According to transition-state theory on r²SCAN+rVV10, one Se atom on free-standing graphene with a single C vacancy whose 3 rim atoms are replaced by N (remark: not checked against measurements; bonds of the sheet break open; the atom probably desorbs more easily than it passes; rough, by a factor of ten or more; no tunnelling) has a log10 of the hopping rate in 1/s over the barrier through the sheet, from the landing position at 25 °C of -49.0, a log10 of the prefactor for crossing the barrier through the sheet in s⁻¹, from where it lands, 25 °C of 12.0, a log10 of the hopping rate in 1/s over the barrier through the sheet, from the landing position at 400 °C of -15.0 and a log10 of the prefactor for crossing the barrier through the sheet in s⁻¹, from where it lands, 400 °C of 12.0.
According to transition-state theory on rev-vdW-DF2 on r²SCAN+rVV10 geometries, one Ne atom on free-standing monolayer 1H-WS2 with a vacancy of one W and three of its S neighbours (cut from the upper face) (remark: not checked against measurements; the defect has reconstructed, with an atom moved to another site; rough, by a factor of ten or more; no tunnelling) has a log10 of the permeation rate per pore in s⁻¹ from the gas at 1 bar and 25 °C of -37.7 and a log10 of the permeation rate per pore in s⁻¹ from the gas at 1 bar and 400 °C of -13.2.